Computed values

Crystal; Space group; Functional; Density [g/cm³]; Mean distance to the nearest neighbour [Å]; Lattice constant a [Å]; Lattice constant b [Å]; Lattice constant c [Å]; Β of the conventional cell [°]
Mg2Zn8Se2Te5S3; Pm; GGA-PBEsol; 4.912; 2.447; 7.117; 4.132; 16.98; 97.66